First-principles data

## Ti$_2$Lu$_2$O$_7$ in C2/m, No. 12, substitutional La on the Lu site ($\mathrm{La_{Lu}}$), 1 in 6
PBE0 results
theoretical largest E$_g$ near the Fermi energy: 6.374 eV
theoretical E$_{LUMO}$ − E$_{HOMO}$: 6.374 eV

## Mg$_3$Sr$_4$ in Cmmm, No. 65, substitutional Cd on the Mg site ($\mathrm{Cd_{Mg}}$), 1 in 12
r²SCAN-L results
remark: doubtful: it includes the strain energy of another functional's geometry
energy of substitution: -0.32 eV

## Sc$_2$C in P$\bar{3}$m1, No. 164, substitutional Hf on the Sc site ($\mathrm{Hf_{Sc}}$), 1 in 18
DFT (PBEsol) results
near-Fermi-level density of states (DOS, window half-width ≈ 0.4 eV): 0.828 states/eV per atom

## Sn$_4$Ga$_2$Mn$_6$Y in P6/mmm, No. 191, substitutional Cd on the Sn site ($\mathrm{Cd_{Sn}}$) (8-fold site), 1 in 12
DFT (PBEsol) results
lattice constant a: 5.279 Å
cell length c: 8.663 Å
average distance from the dopant site to its 8 nearest neighbors: 2.850 Å
ΔV$_{atom}$/V$_{atom}$: 0.307 %

## W$_2$Sc$_2$C$_3$(001) in C2/m, No. 12, 10.3 Å film
DFT (r2SCAN) results
near-Fermi-level density of states (DOS, window half-width ≈ 0.2 eV): 0.614 states/eV per atom

## Co$_3$ZrB$_2$ in R$\bar{3}$m, No. 166, substitutional vanadium on the Zr site (site 1 of 2), 1 in 6
PET-OMat-S (machine-learned potential) results
energy of substitution: 1.24 eV

## Zr$_2$N$_2$O(001) in C2/m, No. 12, 12.2 Å film
DFT (PBEsol) results
EA: 3.62 eV

## Bi2AsSe in R-3m
vdW-DF3-opt2 results
near-Fermi-level density of states (DOS, window half-width ≈ 0.4 eV): 0.526 states/eV per atom